Calculated properties

Task: estimate the r²SCAN result for P on Si's site next to Sn on Si's site in α-quartz SiO2 (P3221) (net spin 1 μB at charge 0 and 0 μB at charge -1, in a metastable form at charge -1) (remark: such values missed their lab check).
Answer: emission FWHM at 0 K for electron capture in charge state 0 0.58 eV and full width at half maximum of the emission band at 0 K for hole capture at charge -1 0.58 eV

Task: estimate the harmonic transition-state theory on r2SCAN+rVV10//rev-vdW-DF2 result for H transfer from adsorbed N2H4 to the surface, leaving adsorbed NH2NH, on Ir(211) already bearing 1.6 MeCp ligands per square nanometer (surface cell area 1.82 nm²) (remark: the same calculation in rev-vdW-DF2 missed its lab check on clean surfaces' barriers; any barrier to entering the layer is left out).
Answer: log10 γ (reaction probability per gas-phase collision with the surface, no blocking by the layer, 300 °C) 0.0

Q: What does harmonic transition-state theory on optB88-vdW//rev-vdW-DF2 give for adsorbed HCOOH splitting into adsorbed HCO and OH on Ru(10-15) predosed with 1.8 PhEt per nm² (1.69 nm² cell, PhEt: ethylbenzene) (remark: the same calculation in rev-vdW-DF2 missed its lab check on clean surfaces' barriers; an adsorbed state may be short-lived)?
A: The log10 k_fwd (s⁻¹) at 200 °C is 10.3, the log10 k_fwd (s⁻¹) at 300 °C is 10.7 and the log10 k_fwd (s⁻¹) at 400 °C is 10.9.

Task: estimate the r2SCAN on r2SCAN+rVV10 geometries result for a surface Hf atom (bonded to 6 O and H; 1.4 Å below the adsorbate-free surface's top heavy atom; one of 3 alike) beside intact adsorbed Si2H6 on bare monoclinic HfO2(-111) (coverage 0.76 per nm²) (remark: at best metastable, as a reacted form is lower).
Answer: ground-state q_Bader(Hf) 2.60 e, Bader charge on Hf in the core-hole state, including the charge of the hole 2.70 e and CLS_max − CLS_min for Hf 4f7/2 over like atoms (initial state) 0.26 eV

Q: What does PBEsol ΔSCF on r2SCAN+rVV10 geometries give for a surface Ti atom (bonded to 5 O, and to O of the adsorbate; 0.9 Å below the adsorbate-free surface's top heavy atom; one of 2 alike) beside intact adsorbed Mo(CO)6 on bare anatase TiO2(101) (coverage 0.86 per nm²) (remark: its lab check passed, but had no case like this; its calibration, in a metal, may not carry over; less sure, as electrons probably drifted into a level that the hole pulls down; less sure for a transition metal in a compound)?
A: The E_B(Ti 2p3/2) (adsorbate-free surface E_vac = 0, calibrated to one experimental line) is 462.88 eV.

Q: What does r²SCAN give for migration of the Zn interstitial in diniobium nitride (Nb2N) (No. 162)?
A: The Bader atomic charge of zinc in the transition-state configuration is -0.63 e, the m_Zn at the TS is 0 μ_B, the saddle-point relaxation volume is 14.4 Å^3, the closest Zn-Nb contact in the saddle-point configuration is 2.23 Å and the closest Zn-N contact in the saddle-point configuration is 2.72 Å.

Task: estimate the r2SCAN + T-matrix and Boltzmann transport result for a substitutional K impurity at the C site in 4H-silicon carbide (4H structure, defect on C_h with net charge +1 and 2 unpaired electrons, carrier scattering not included, mean over crystal directions) (remark: this method missed its lab check on dopants that give free carriers; the defect's scattering is probably a little low; leaves out scattering by the defect's spin or reorientation).
Answer: defect density required to reduce the lattice thermal conductivity by 10% at room temperature 2e+18 cm⁻³ and defect density required to reduce the lattice thermal conductivity by 50% at room temperature 5.3e+19 cm⁻³

Q: What does harmonic transition-state theory on RPBE//rev-vdW-DF2 give for the step in which adsorbed N2H4 and adsorbed Cl react to give adsorbed NH2NH and adsorbed HCl on Rh(100) (remark: only an estimate, as no saddle converged; a reactant or product has no intact minimum)?
A: The log10 of the forward rate constant in s⁻¹ at 200 °C, per site at unit coverages is -1.0, the log10 of the forward rate constant in s⁻¹ at 300 °C, per site at unit coverages is 1.5 and the log10 of the forward rate constant in s⁻¹ at 400 °C, per site at unit coverages is 3.2.

Q: What does DD-r2SCAN give for a Te substitutional adjacent to a Te substitutional in silicon (Si) (global-minimum configuration found for each charge state)?
A: The P_min (q = 0), lowest principal value of the elastic dipole tensor P_ij (P > 0 for expansion) is 14.1 eV, the intermediate eigenvalue of the elastic dipole tensor in charge state 0 (positive for lattice expansion) is 14.1 eV and the maximum eigenvalue of the elastic dipole tensor P_ij for q = 0 (positive = expansive) is 14.4 eV.

Task: estimate the TASK result for a Si vacancy near the interface of SiO2 on the polar faces of 4H-SiC (model 4) (1.3 Å into the 4H-SiC from interface 2, the C face, (000-1), of 4H-SiC against SiO2, at a site bonded to 4 C) (remark: one site in one model; a metastable level in HSE06; the defect moves or rebonds away from this site; includes a wider rearrangement of the stack; its rebonding leaves an atom further out short of a bond; not converged with the cell's size; the same calculation in HSE06 missed its lab check).
Answer: ε(+1/0) − E_VBM, 4H-SiC 2.30 eV

Task: estimate the harmonic transition-state theory on RPBE//rev-vdW-DF2 result for RhCl3* dissociation to RhCl2* and Cl* on the Al/Rh-terminated RhAl(110) surface at a preadsorbed H coverage of 11.9 nm⁻² (surface cell area 1.01 nm²) (remark: it may split as it lands; may be too fast, as any rise to the separated fragments isn't counted).
Answer: log10 k_fwd (s⁻¹) at 200 °C 8.5, log10 k_fwd (s⁻¹) at 300 °C 9.3 and log10 k_fwd (s⁻¹) at 400 °C 9.8

Q: What does r2SCAN on HSE06 geometries give for a substitutional Ge impurity at the Y site adjacent to a substitutional Ge impurity at the Y site in C-type yttrium oxide (charge -1, spin 1/2, on the Y site with 6 O at a mean 2.28 Å and the Y site with 6 O at a mean 2.28 Å, about C1 symmetry, nucleus: O with 3 Y at 2.15 to 2.24 Å, 2.86 Å from the atom with the most spin) (remark: this charge is never the stable one)?
A: The ¹⁷O quadrupolar coupling constant C_Q is -2.04 MHz and the atomic spin population (Voronoi partitioning) is 0.103 electrons.

Task: estimate the ωB97M-V/SMD//B3LYP-D4 result for the reaction of H3O⁺(aq) with the SiO2 model cluster Si(OH)2F-OSi(OH)3 that hydrolyzes the Si–O bond (1 additional explicit water molecule(s), etchant 1 mol/L, associative pathway) (remark: this method missed its lab check; with so few waters the barrier may be far off).
Answer: Δ‡G at 25 °C (greatest increase from the reactants or any preceding local minimum) 88.8 kJ/mol, decadic logarithm of the Eyring–Polanyi rate per bond in s⁻¹ at 25 °C with etchant at 1 mol dm⁻³ -2.8 and Eyring log(k_2/M⁻¹ s⁻¹) per bond at 25 °C and infinite dilution -2.8

Task: estimate the r²SCAN result for Rh at the Σ5 (210)[001] symmetric tilt grain boundary in bcc Mo (most stable site, one solute atom per 0.89 nm²).
Answer: solute-to-nearest-Mo distance for the Rh solute 2.53 Å, Q_Bader(Rh solute) -1.02 e and V_Vor(Rh solute) 15.1 Å^3

Q: What does r2SCAN on HSE06 geometries give for Co on Zr's site in monoclinic ZrO2 (P21/c) (charge +1, spin 2, about C1 symmetry, nucleus: O with 1 Co at 1.73 Å and 2 Zr at 2.25 to 2.26 Å, 1.73 Å from the atom with the most spin) (remark: a lower, rearranged state exists; the ground state is unsure)?
A: The ¹⁷O quadrupolar coupling constant C_Q is -3.46 MHz and the atomic spin population (Voronoi partitioning) is 0.379 electrons.